First-principles data

| Formula | Symmetry | Functional | Result |
|---|---|---|---|
| BaCdPSbSr | Cmc2$_{1}$, #36 | r2SCAN+rVV10 | m$_{e}$*[001] 0.20 m_0; effective mass of electrons along the crystallographic a axis 0.26 m_0; effective electron mass in the b direction 0.26 m_0 |
| Cr$_{2}$O$_{11}$Te$_{4}$ | P2$_{1}$/c, #14 | r2SCAN+U | effective electron mass in the b direction 4.3 m_0; conduction-band effective mass at 18° from [101] 9.2 m_0; effective mass of electrons in the [10$\bar{1}$] direction 13 m_0 |
| aluminium monotelluride (AlTe) | P$\bar{3}$m1, #164 | r2SCAN+rVV10 | m$_{e}$* (∥ ab) 0.53 m_0; m$_{e}$*[001] 0.28 m_0 |
| Mg$_{3}$MnTe$_{4}$ | Pmn2$_{1}$, #31 | r2SCAN+rVV10 | m$_{e}$*[001] 4.4 m_0; effective electron mass in the b direction 6.4 m_0; effective mass of electrons along the crystallographic a axis 10 m_0 |